DFT results

## ordered inverse spinel MgGa2O4 (P4_122, No. 91), interstitial hydrogen (H_i)
the study of a defect (r2SCAN, against HSE06's band edges) results
defect formation energy E_f (EF at midgap, most favorable chemical potentials): 0.74 eV

## Ba1 N9 P1 Si5 (Cm, No. 8), interstitial chlorine (Cl_i)
the study of a defect (r2SCAN, against HSE06's band edges) results
defect formation energy E_f (EF at midgap, most favorable chemical potentials): 5.50 eV
formation energy of interstitial Cl at mid-gap, referenced to elemental Cl: 2.35 eV

## zircon-type HfSiO4, interstitial silver (Ag_i)
the study of a defect (r2SCAN, against HSE06's band edges) results
defect formation energy E_f (EF at midgap, most favorable chemical potentials): 5.64 eV
formation energy of interstitial Ag at mid-gap, referenced to elemental Ag: 5.64 eV

## Al5 As2 Ga1 Sb4 (P-4m2, No. 115), interstitial hydrogen (H_i)
the study of a defect (r2SCAN+rVV10, against HSE06's band edges) results
defect formation energy E_f (EF at midgap, most favorable chemical potentials): 1.50 eV

## Bi2 O11 Ti4 (C2/m, No. 12), interstitial lithium (Li_i)
the study of a defect (r2SCAN, against HSE06's band edges) results
defect formation energy E_f (EF at midgap, most favorable chemical potentials): -0.57 eV
formation energy of interstitial Li at mid-gap, referenced to elemental Li: -3.05 eV

## Mg2SnSe3 (C2/c), interstitial H
the study of a defect (r2SCAN, against HSE06's band edges) results
defect formation energy E_f (EF at midgap, most favorable chemical potentials): 1.70 eV

## Br1 Cu1 (Pnma, No. 62), interstitial hydrogen (H_i)
the study of a defect (r2SCAN, against HSE06's band edges) results
defect formation energy E_f (EF at midgap, most favorable chemical potentials): 1.41 eV

## hexagonal InGaO3, zinc dopant on a gallium site (ZnGa)
the study of a defect (r2SCAN, against HSE06's band edges, with one trapped carrier's self-interaction removed) results
defect formation energy E_f (EF at midgap, most favorable chemical potentials): 1.68 eV

## Cd4ZnBe3S8 (Pc), Na on Cd's site
the study of a defect (r2SCAN+rVV10, against HSE06's band edges, with one trapped carrier's self-interaction removed) results
defect formation energy E_f (EF at midgap, most favorable chemical potentials): 0.16 eV

## pseudowollastonite-type BaGeO3 (C2/c), interstitial H
the study of a defect (r2SCAN, against HSE06's band edges) results
defect formation energy E_f (EF at midgap, most favorable chemical potentials): 0.38 eV

## gahnite (ZnAl2O4), nitrogen dopant on an oxygen site (NO)
the study of a defect (r2SCAN, against HSE06's band edges) results
defect formation energy E_f (EF at midgap, most favorable chemical potentials): 2.34 eV

## Ag3InSb2S6 (R3), Pd on Ag's site
the study of a defect (r2SCAN+rVV10, against HSE06's band edges) results
defect formation energy E_f (EF at midgap, most favorable chemical potentials): 0.66 eV

## I2 O2 Sn3 (Pnma, No. 62), interstitial hydrogen (H_i)
the study of a defect (r2SCAN+rVV10, against HSE06's band edges) results
defect formation energy E_f (EF at midgap, most favorable chemical potentials): 1.27 eV

## Ag2 O11 Ta4 (C2/c, No. 15), nitrogen dopant on an oxygen site (NO)
the study of a defect (r2SCAN, against HSE06's band edges) results
defect formation energy E_f (EF at midgap, most favorable chemical potentials): 3.42 eV

## Ag1 Ge1 In1 S4 (Pna2_1, No. 33), gallium dopant on a germanium site (GaGe)
the study of a defect (r2SCAN, against HSE06's band edges, with one trapped carrier's self-interaction removed) results
defect formation energy E_f (EF at midgap, most favorable chemical potentials): 0.54 eV

## La4 O7 Se3 Si2 (I4_1/amd, No. 141), nitrogen dopant on an oxygen site (NO)
the study of a defect (r2SCAN, against HSE06's band edges, with one trapped carrier's self-interaction removed) results
defect formation energy E_f (EF at midgap, most favorable chemical potentials): 0.21 eV